Computed values

formula	space group	case	functional	remark	result
ordered InP0.5As0.5	R3m, no. 160	(11-20) surface, 6.3 Å slab	PBEsol	-	mean distance to the nearest neighbour 2.567 Å; distance between the film's outermost nuclei 4.849 Å; shortest distance between two atoms 2.514 Å
Sb2STe2	R3m, no. 160	two-dimensional crystal, 2-layer stack	PBE+D3(BJ)	-	mean distance to the nearest neighbour 2.899 Å; height between the outermost atoms 16.84 Å; mean spacing of the layers 9.696 Å
W2MoS6	Cm, no. 8	two-dimensional crystal, 2-layer stack	PBE+D3(BJ)	-	mean distance to the nearest neighbour 2.404 Å; height between the outermost atoms 9.202 Å; mean spacing of the layers 6.054 Å
Ni2MnFe	P4/mmm, no. 123	(110) surface, 5.6 Å slab	PBE	-	mean distance to the nearest neighbour 2.470 Å; distance between the film's outermost nuclei 4.144 Å; shortest distance between two atoms 2.429 Å
TiNbO4	I-4m2, no. 119	(100) surface, 3.9 Å slab	PBE	-	mean distance to the nearest neighbour 1.885 Å; distance between the film's outermost nuclei 2.352 Å; shortest distance between two atoms 1.807 Å
PtAl	P4/mmm, no. 123	(110) surface, 13.7 Å slab	PBE	-	mean distance to the nearest neighbour 2.635 Å; distance between the film's outermost nuclei 11.44 Å; shortest distance between two atoms 2.564 Å
delafossite copper indium oxide	R-3m, no. 166	(10-10) surface, 3.8 Å slab	PBEsol	-	mean distance to the nearest neighbour 1.856 Å; distance between the film's outermost nuclei 2.798 Å; shortest distance between two atoms 1.718 Å
SnSi3C2Ge2	P3m1	(11-20) surface, 5.5 Å film	PBE	-	mean distance to the nearest neighbour 2.030 Å; distance between the film's outermost nuclei 4.815 Å; shortest distance between two atoms 1.785 Å
vacancy-ordered double perovskite cesium hexachlorostannate	Fm-3m, no. 225	(111) surface, 12.4 Å slab	PBE	-	mean distance to the nearest neighbour 2.755 Å; distance between the film's outermost nuclei 9.071 Å; shortest distance between two atoms 2.470 Å
L12 Au3Li	-	(111) surface, 6.9 Å slab	PBEsol	-	mean distance to the nearest neighbour 2.792 Å; distance between the film's outermost nuclei 4.977 Å; shortest distance between two atoms 2.768 Å
Zr6CN5	Cmmm, no. 65	(010) surface, 20.6 Å slab	PBEsol	-	mean distance to the nearest neighbour 2.247 Å; distance between the film's outermost nuclei 18.37 Å; shortest distance between two atoms 2.126 Å
PtNiGeSi	P21/m	(010) surface, 5.3 Å film	r2SCAN	doubtful: the cell's symmetry or starting geometry may have kept it from a lower structure	mean distance to the nearest neighbour 2.308 Å; distance between the film's outermost nuclei 3.689 Å; shortest distance between two atoms 2.222 Å
Ta2VC3	-	(001) slab, parent-cubic {110} orientation, thickness of about 14 Å, with replacement of the outermost tantalum by hafnium	PBE	-	mean distance to the nearest neighbour 2.144 Å; height between the outermost atoms 12.40 Å; distance from a replaced site to the nearest atom of the rest of the film 2.167 Å
W2Mo5	R-3m	(0001) surface, 19.0 Å film	PBEsol	-	mean distance to the nearest neighbour 2.638 Å; distance between the film's outermost nuclei 17.59 Å; shortest distance between two atoms 2.457 Å
HfSTe	P3m1, no. 156	two-dimensional crystal, 2-layer stack	PBE+D3(BJ)	-	mean distance to the nearest neighbour 2.653 Å; height between the outermost atoms 9.497 Å; mean spacing of the layers 6.263 Å
GaTeCl	Pnnm	sheet, 1 layer	r²SCAN+D3(BJ)	-	mean distance to the nearest neighbour 2.325 Å; height between the outermost atoms 5.235 Å; lattice constant a 4.100 Å; lattice constant b 5.831 Å